1. YTaO2(TeO3)2 (space group Cmce): r²SCAN shifted to the HSE06 gap index of refraction for a-polarized light (589 nm) 2.21, refractive index along the b axis at 589 nm 2.11, refractive index for 589 nm light polarised parallel to the c-axis 2.07
2. YPaN2Se (space group I4mm): r²SCAN shifted to the HSE06 gap refractive index at 589 nm (E ⊥ c) 3.26, refractive index for 589 nm light polarised parallel to the c-axis 2.90
3. ordered AgTe1.5S0.5 (space group Cc): r²SCAN+rVV10 shifted to the HSE06 gap refractive index (589 nm, nearly ⊥ bc plane) 3.41, refractive index at 589 nm at 7° to the c axis 3.70, refractive index along the b axis at 589 nm 4.35
4. La2Ti2O7 (space group Cmc21): r²SCAN shifted to the HSE06 gap index of refraction for a-polarized light (589 nm) 2.24, refractive index along the b axis at 589 nm 2.21, refractive index for 589 nm light polarised parallel to the c-axis 2.24
5. strontium thioaluminate (SrAl2S4) (space group Cccm): r²SCAN shifted to the HSE06 gap index of refraction for a-polarized light (589 nm) 2.18, refractive index along the b axis at 589 nm 2.11, refractive index for 589 nm light polarised parallel to the c-axis 2.11
6. KBi3O4Cl2 (space group Amm2): r²SCAN shifted to the HSE06 gap index of refraction for a-polarized light (589 nm) 2.23, refractive index along the b axis at 589 nm 2.24, refractive index for 589 nm light polarised parallel to the c-axis 2.09
7. Cs2AgHCl6 (space group P4_2/mnm): r²SCAN+rVV10 shifted to the HSE06 gap refractive index at 589 nm (E ⊥ c) 2.69, refractive index for 589 nm light polarised parallel to the c-axis 2.70
8. TiS3 (space group Cmcm): r²SCAN+rVV10 shifted to the HSE06 gap index of refraction for a-polarized light (589 nm) 3.43, refractive index along the b axis at 589 nm 3.19, refractive index for 589 nm light polarised parallel to the c-axis 2.63